[PBEsol] tetragonal InGa2Te4 (I-42m, no. 121), (1 0 1) surface plane, d_slab = 16.3 Å: work function = 5.04 eV
[v2-sregTM] layered perovskite Sr2RuO4 (I4/mmm), (001) surface, 6.3 Å film: work function = 2.64 eV
[HSE03] hexagonal Ni2Si (dinickel silicide) (P-62m, no. 189), (10-10) surface plane, d_slab = 16.6 Å: work function = 4.93 eV; vs experimental value: Ni2Si (Pnma): work function = 4.9 eV
[HSEsol+SOC] rhombohedral CoPt2Al4 (R-3m, no. 166), (0001) surface plane, d_slab = 20.3 Å (remark: doubtful): work function = 4.39 eV